Simulation summary

(001)-oriented monoclinic HfO<sub>2</sub> between (001)-oriented Ti<sub>3</sub>AlC electrodes, Ti atom (bonded to 1 H at 2.03 Å, 2 C at 2.10 to 2.11 Å and 2 Al at 2.80 to 2.96 Å; bonded to the added H; 4.1 Å into the electrode from the electrode's outer plane) at interstitial H (4.1 Å into the electrode from the electrode's outer plane) in a stack
functional: PBEsol ΔSCF on r2SCAN geometries
remark: atoms' shifts narrowly missed their lab check; one small model of the interface; the stack's own moments are left out
core-level Ti 2p binding-energy shift (relative to the same atom without the defect): -0.02 eV
initial-state part of the Ti 2p shift (relative to the same atom without the defect): -0.01 eV
final-state (screening) part of the Ti 2p shift (relative to the same atom without the defect): -0.01 eV

TiN(001)/m-HfO<sub>2</sub>(010)/TiN(001) stack with 3.7 extra O atoms per nm², Ti atom (bonded to 1 H at 1.92 Å and 5 N at 1.99 to 2.16 Å; bonded to the added H; 2.1 Å into the electrode from the electrode's outer plane) at interstitial H (2.7 Å into the electrode from the electrode's outer plane) in a stack
functional: LAK ΔSCF on r2SCAN geometries
remark: atoms' shifts narrowly missed their lab check; one small model of the interface
core-level Ti 2p binding-energy shift (relative to the same atom without the defect): -0.22 eV

TiN(001)/m-ZrO<sub>2</sub>(010)/TiN(001) stack with 5.5 extra O atoms per nm², Ti atom (bonded to 1 O at 1.98 Å and 5 N at 2.09 to 2.14 Å; 2.2 Å from the defect's centre; in the electrode's outer plane) at an O vacancy (2.0 Å into the monoclinic ZrO2(010) from the electrode's outer plane) in a stack
functional: PBEsol ΔSCF on r2SCAN geometries
remark: atoms' shifts narrowly missed their lab check; one small model of the interface; includes a wider rearrangement of the stack; atoms move off their sites; the defect has rebonded away from its first site
core-level Ti 2p binding-energy shift (relative to the same atom without the defect): -0.49 eV
initial-state part of the Ti 2p shift (relative to the same atom without the defect): -0.45 eV
final-state (screening) part of the Ti 2p shift (relative to the same atom without the defect): -0.04 eV

o-Hf<sub>0.5</sub>Zr<sub>0.5</sub>O<sub>2</sub> layer with TiN(111) contacts on both sides and a surplus of 5.6 O atoms per nm², Ti atom (bonded to 1 H at 1.74 Å and 5 N at 2.14 to 2.20 Å; bonded to the added H; 2.3 Å into the electrode from the electrode's outer plane that the polarization points towards) at interstitial H (2.6 Å into the electrode from the electrode's outer plane that the polarization points towards) in a stack
functional: PBEsol ΔSCF on r2SCAN geometries
remark: atoms' shifts narrowly missed their lab check; one small model of the interface; the oxide has a head-to-head domain wall
core-level Ti 2p binding-energy shift (relative to the same atom without the defect): -0.05 eV
initial-state part of the Ti 2p shift (relative to the same atom without the defect): -0.08 eV
final-state (screening) part of the Ti 2p shift (relative to the same atom without the defect): 0.03 eV

tetragonal SrTiO3 (I4/mcm), Y on Ti's site, charge -1, atom: Ti with 6 O at 1.85 to 2.01 Å, 3.9 Å from the defect
functional: r2SCAN ΔSCF
remark: such values missed their lab check, which had only other elements
core-level Ti 2p binding-energy shift (relative to the perfect crystal): -0.08 eV
initial-state part of the Ti 2p shift (relative to the perfect crystal): -0.17 eV
final-state (screening) part of the Ti 2p shift (relative to the perfect crystal): 0.09 eV

TiN(001)/a-Al<sub>2</sub>O<sub>3</sub>/TiN(001) (+5.2 O/nm²), Ti atom (bonded to 1 H at 1.98 Å and 5 N at 2.02 to 2.17 Å; bonded to the added H; in the electrode's outer plane) at H on O's site (1.8 Å into the amorphous Al2O3 from the electrode's outer plane) in a stack
functional: PBEsol ΔSCF on r2SCAN geometries
remark: atoms' shifts narrowly missed their lab check; one small model of the interface; the stack has a lower, rebuilt form
core-level Ti 2p binding-energy shift (relative to the same atom without the defect): -0.44 eV
initial-state part of the Ti 2p shift (relative to the same atom without the defect): -0.32 eV
final-state (screening) part of the Ti 2p shift (relative to the same atom without the defect): -0.12 eV

β-Si<sub>3</sub>N<sub>4</sub> (P6<sub>3</sub>/m), N vacancy defect adjacent to Ti at the Si position, charge +1, on the N site with 3 Si at 1.73 Å, atom: Ti with 4 N at 1.86 to 2.76 Å, part of the defect
functional: PBEsol ΔSCF on r2SCAN geometries
remark: such values missed their lab check, which had only other elements; less sure, as charge may have moved towards the hole
core-level Ti 2p binding-energy shift (relative to Ti on Si's site at charge 0): 0.74 eV

rutile (TiO<sub>2</sub>), interstitial H atom, charge +1, atom: Ti with 6 O at 1.86 to 2.11 Å and 1 H at 2.37 Å, 2.4 Å from the defect
functional: r2SCAN ΔSCF
remark: such values missed their lab check, which had only other elements
core-level Ti 2p binding-energy shift (relative to the perfect crystal): -0.13 eV
initial-state part of the Ti 2p shift (relative to the perfect crystal): -0.19 eV
final-state (screening) part of the Ti 2p shift (relative to the perfect crystal): 0.06 eV

HfO<sub>2</sub>/SiO<sub>2</sub> (both amorphous) between (001)-oriented TiN electrodes with O added at an areal density of 1.7 nm⁻², Ti atom (bonded to 1 F at 1.98 Å and 5 N at 2.03 to 2.22 Å; bonded to the added F; in the electrode's outer plane against the amorphous HfO2) at interstitial F (1.8 Å into the amorphous HfO2 from the electrode's outer plane) in a stack
functional: r2SCAN ΔSCF
remark: atoms' shifts narrowly missed their lab check; one small model of the interface; includes a wider rearrangement of the stack
core-level Ti 2p binding-energy shift (relative to the same atom without the defect): 0.22 eV